We ran DFT-HSE06 on the point defect Mn_Hf in zircon-type hafnium(IV) silicate (charge 0, spin 3/2, about C2v symmetry, nucleus: Mn with 6 O at 1.91 to 2.11 Å, part of the defect and with the most spin) (remark: not checked against measurements) and found that its C_Q(⁵⁵Mn) is -32.5 MHz and its quadrupolar asymmetry parameter η_Q is 0.66.